[r2SCAN+SOC] CaPdAs2 (space group P21/m, no. 11), Ge-for-As substitution (4-fold site), 1 of 16 replaced: near-Fermi-level density of states (DOS, window half-width ≈ 0.4 eV) = 0.338 states/eV per atom
[DFT-HSE06] AgNi5Te8 (space group I-4m2), neutral Te vacancy (next to 1 Ag and 3 Ni), 28-atom cell: near-Fermi-level density of states (DOS, window half-width ≈ 0.4 eV) = 0.417 states/eV per atom
[DFT-PBEsol] NiAlS2 (space group I-42d), neutral S vacancy, 32-atom cell: near-Fermi-level density of states (DOS, window half-width ≈ 0.4 eV) = 0.610 states/eV per atom, spin polarization near the Fermi level = -54.44 %, total magnetization of the cell = 7.941 μB, maximum site-projected spin moment = 0.914 μB
[WC] CrB-type yttrium monosilicide (space group Cmcm, no. 63), Pt-for-Y substitution, 6.25% Pt substitution: near-Fermi-level density of states (DOS, window half-width ≈ 0.4 eV) = 0.546 states/eV per atom
[optB88-vdW] HfTiSe3Te (space group Pm), neutral Se vacancy (site 1 of 3), 24-atom cell: near-Fermi-level density of states (DOS, window half-width ≈ 0.4 eV) = 0.499 states/eV per atom
[GAM] indium (space group P4132, no. 213): near-Fermi-level density of states (DOS, window half-width ≈ 0.4 eV) = 0.420 states/eV per atom
[DFT-HSE06] Sc5Ti3N8 (space group R-3m, no. 166), In-for-Sc substitution (site 1 of 3), 10% In substitution: near-Fermi-level density of states (DOS, window half-width ≈ 0.4 eV) = 0.201 states/eV per atom
[rMS-RPBEl] CeNi9Si2 (space group I41/amd, no. 141), Pt-for-Ni substitution (12-fold site), 1 of 18 replaced: near-Fermi-level density of states (DOS, window half-width ≈ 0.4 eV) = 1.188 states/eV per atom
[BEEF-vdW] Chevrel-phase LaMo6Se8, P-for-Se substitution (4-fold site), 1 of 16 replaced: near-Fermi-level density of states (DOS, window half-width ≈ 0.4 eV) = 0.385 states/eV per atom
[r2SCAN+SOC] W3ReSe7Te (space group Pm), P substituting for Se (site 1 of 7), 7.14% P: near-Fermi-level density of states (DOS, window half-width ≈ 0.4 eV) = 0.184 states/eV per atom
[DFT-HSE06] Zr6Ru5Pd (space group Immm): near-Fermi-level density of states (DOS, window half-width ≈ 0.4 eV) = 0.449 states/eV per atom
[r2SCAN+D3(BJ)] TiPt2S2Se4 (space group P-3m1): near-Fermi-level density of states (DOS, window half-width ≈ 0.4 eV) = 0.300 states/eV per atom
[DFT-PBEsol] Ta3NbC2N2 (space group P3m1, no. 156), neutral N vacancy (next to 4 Ta), 32-atom host supercell: near-Fermi-level density of states (DOS, window half-width ≈ 0.4 eV) = 0.504 states/eV per atom
[DFT-r2SCAN] Ni2In3 (space group P-3m1), Er substituting for In (11-fold site), 1 in 18: near-Fermi-level density of states (DOS, window half-width ≈ 0.4 eV) = 0.439 states/eV per atom, spin polarization near the Fermi level = -20.41 %, total magnetization of the cell = 2.75 μB, maximum site-projected spin moment = 2.669 μB
[BEEF-vdW] AuCu2Sn3 (space group P63/mmc, no. 194), In-for-Sn substitution (next to 3 Au and 3 Cu), 1 of 18 replaced: near-Fermi-level density of states (DOS, window half-width ≈ 0.4 eV) = 0.361 states/eV per atom
[DFT-PBEsol] NaTi7Al4N4 (space group P-3m1, no. 164), middle one of the dopant pairs: near-Fermi-level density of states (DOS, window half-width ≈ 0.4 eV) = 0.448 states/eV per atom, pair interaction energy (negative = attractive) = 0.329 eV
[r2SCAN+SOC] Hf2ZrNbN4 (space group I-4m2, no. 119), neutral N self-interstitial, 32-atom host supercell: near-Fermi-level density of states (DOS, window half-width ≈ 0.4 eV) = 0.322 states/eV per atom
[M11-L] Fr2WF6 (space group Fm-3m, no. 225), Nb-for-W substitution, 1 of 4 replaced: near-Fermi-level density of states (DOS, window half-width ≈ 0.4 eV) = 0.929 states/eV per atom
[mBEEF] RbVSe2 (space group Fddd), neutral V vacancy (site 2 of 2), 32-atom cell: near-Fermi-level density of states (DOS, window half-width ≈ 0.4 eV) = 0.389 states/eV per atom, spin polarization near the Fermi level = 71.52 %, total magnetization of the cell = 10.99 μB, maximum site-projected spin moment = 1.999 μB
[AM05] BaPdP (space group P213, no. 198), neutral C interstitial defect, 24-atom host supercell: near-Fermi-level density of states (DOS, window half-width ≈ 0.4 eV) = 0.440 states/eV per atom
[DFT-r2SCAN] Hf2Ge (space group I4/mcm), Pd substituting for Hf, 1 in 16: near-Fermi-level density of states (DOS, window half-width ≈ 0.4 eV) = 0.516 states/eV per atom
[DFT-r2SCAN] La6PtSe3S2 (space group P-1, no. 2): near-Fermi-level density of states (DOS, window half-width ≈ 0.4 eV) = 0.588 states/eV per atom
[r2SCAN+SOC] ZrIrGa2 (space group Cmcm, no. 63), neutral Ga antisite on the Ir site, 32-atom host supercell: near-Fermi-level density of states (DOS, window half-width ≈ 0.4 eV) = 0.296 states/eV per atom
[vdW-DF-cx] Ti4CSb2P (space group P-3m1, no. 164), Pb-for-Sb substitution, 1 of 8 replaced: near-Fermi-level density of states (DOS, window half-width ≈ 0.4 eV) = 0.630 states/eV per atom
[DFT-PBEsol] CoAg2Al2 (space group I4mm, no. 107), Cd-for-Al substitution (12-fold site), 1 of 10 replaced: near-Fermi-level density of states (DOS, window half-width ≈ 0.4 eV) = 0.491 states/eV per atom, maximum site-projected spin moment = 0.000 μB
[DFT-r2SCAN] SrLaCoH6 (space group F-43m, no. 216): near-Fermi-level density of states (DOS, window half-width ≈ 0.4 eV) = 0.048 states/eV per atom, spin polarization near the Fermi level = 1.40 %
[DFT-PBEsol] CrGaAl2 (space group I4/mmm, no. 139), neutral Al antisite on the Ga site, 32-atom host supercell: near-Fermi-level density of states (DOS, window half-width ≈ 0.4 eV) = 0.383 states/eV per atom, total magnetization of the cell = 0.019 μB, maximum site-projected spin moment = 1.672 μB
[BEEF-vdW] SrIrGe3 (space group I4mm, no. 107): near-Fermi-level density of states (DOS, window half-width ≈ 0.4 eV) = 0.366 states/eV per atom
[r2SCAN+SOC] alpha′-Ag3In (space group Pm-3m), Ni substituting for Ag, 4.17% Ni (remark: doubtful): near-Fermi-level density of states (DOS, window half-width ≈ 0.4 eV) = 0.331 states/eV per atom
[DFT-HSE06] Ti2Ru3Ga (space group P4/mmm, no. 123), neutral Ga vacancy, 24-atom host supercell: near-Fermi-level density of states (DOS, window half-width ≈ 0.4 eV) = 0.397 states/eV per atom
[DFT-r2SCAN] Y2AuCu4Ga3 (space group P-4m2, no. 115), neutral Ga vacancy (5-fold site), 30-atom host supercell: near-Fermi-level density of states (DOS, window half-width ≈ 0.4 eV) = 0.502 states/eV per atom
[DFT-PBEsol] Ta5Cu4Ge4 (space group P-1) (remark: doubtful: it relaxed to a cell whose proportions differ from the given one's by over 8%): near-Fermi-level density of states (DOS, window half-width ≈ 0.4 eV) = 0.300 states/eV per atom